At the PBEsol level, Ba2 La1 Nb1 O6 (space group C2/m, #12) shows a calculated band-gap energy of 3.10 eV.
At the DD-r2SCANH level, RbScGaF7 (space group Amm2) shows a calculated band-gap energy of 10.28 eV.
According to HSE06, Hg1 Pb4 S3 Se2 (space group I4/mmm, #139) has a calculated band-gap energy of 0.99 eV.
At the HSE06+D3(BJ) level, Pt1 S1 Se1 (space group R-3m, #166) (R-3m ordering, 25% unlike pairs) shows a calculated band-gap energy of 0.68 eV.
According to PBEsol, Co1 Ta1 Ti1 (space group Fmmm, #69) (biaxial ε<sub>∥</sub> = +4.5%, (010) plane) has a calculated band-gap energy of 0.00 eV.
According to PBEsol, PdNi2Si2 (space group I4/mmm) (at 2 GPa) has a calculated band-gap energy of 0.00 eV.
At the PBEsol level, Ga4 In3 P3 Sb4 (space group R3m, #160) (ε = +2.25% along [0001], all other strain components zero) shows a calculated band-gap energy of 0.00 eV.
At the vdW-DF2 level, S1 Se3 Ta1 W1 (space group C2/m, #12) shows a calculated band-gap energy of 0.00 eV.
According to HSE12s+SOC, Au1 Y1 Zn1 (space group Pnma, #62) has a calculated band-gap energy of 0.00 eV.
According to SG4, InIrLi2 (space group I4/mmm) has a calculated band-gap energy of 0.00 eV.
According to OFR2, YPd6Sb (space group P4/mmm) (+2.4% uniaxial strain along [001], other dimensions held) has a calculated band-gap energy of 0.00 eV.
According to HSE12s+SOC, CH4N2S (space group P21212) has a calculated band-gap energy of 4.30 eV.
According to HSEsol, Cu2 Mn1 Rh5 (space group I4/mmm, #139) (biaxial ε<sub>∥</sub> = -0.8%, (100) plane) has a calculated band-gap energy of 0.00 eV.
At the HSE06 level, In2B4P3Sb3 (space group P3m1) shows a calculated band-gap energy of 0.00 eV.
According to HSE06, B4P3As (space group I-42m) (-3% uniaxial strain along [001], other dimensions held) has a calculated band-gap energy of 1.43 eV.
At the r²SCAN level, Pd3Co3Ni (space group Fmm2) (on the lattice of Fe3Co3Ni) shows a calculated band-gap energy of 0.00 eV.
According to HSE06, Bi2 F1 In1 O4 (space group C2/m, #12) (biaxial ε<sub>∥</sub> = -0.8%, (001) plane) has a calculated band-gap energy of 3.41 eV.
According to HSE06, Hf1 S6 Sn1 Zr1 (space group P3m1, #156) has a calculated band-gap energy of 1.76 eV.
According to HSE06, Ti4Mn2Rh4Au2Al3Ga (space group Fmm2) has a calculated band-gap energy of 0.00 eV.
According to AM05, Nb10 Ta1 (space group C2/m, #12) (under an applied pressure of 5 GPa) has a calculated band-gap energy of 0.00 eV.
At the PBEsol+DMFT level, Heusler TiCo<sub>2</sub>Al (under uniaxial strain of +3% in the [001] direction) shows a calculated band-gap energy of 0.00 eV.
According to vdW-DF3-opt1, Bi1 In1 S3 Sb2 Te3 (space group Cm, #8) (Cm ordering, 100% unlike pairs) has a calculated band-gap energy of 0.36 eV.
According to WC, N3 Nb2 V1 (space group R32, #155) (under uniaxial strain of +0.8% in the [1-100] direction) has a calculated band-gap energy of 0.00 eV.
At the r²SCAN level, N4 Nb3 Ta1 (space group C2/m, #12) shows a calculated band-gap energy of 0.00 eV.
At the PBEsol+DMFT level, Cu3 Ti2 (space group P4/nmm, #129) (+1.12% [100]/[001] shear strain) shows a calculated band-gap energy of 0.00 eV.
According to LDA, As1 K2 P1 Si1 (space group Ima2, #46) has a calculated band-gap energy of 0.92 eV.
At the r2SCAN-L level, Cu4 Ge1 Si1 Zr3 (space group P-6, #174) shows a calculated band-gap energy of 0.00 eV.
According to GW (G₀W₀@r2SCAN), Cs2 Ge1 S4 Sn1 Sr1 (space group Cm, #8) has a calculated band-gap energy of 1.98 eV.
According to GW (G₀W₀@HSE06), NaScS2 (space group R-3m) (+3% uniaxial strain along [11-20], other dimensions held) has a calculated band-gap energy of 3.68 eV.
At the HSE06 level, Nb4 W5 (space group P-3m1, #164) shows a calculated band-gap energy of 0.00 eV.
According to HSE06, B4 Fe1 Ni7 (space group Cmm2, #35) (+4.5% [001]/[010] shear strain) has a calculated band-gap energy of 0.00 eV.
At the WC level, Cu2 Er1 Mg1 (space group Fm-3m, #225) (remark: not the ground state) shows a calculated band-gap energy of 0.00 eV.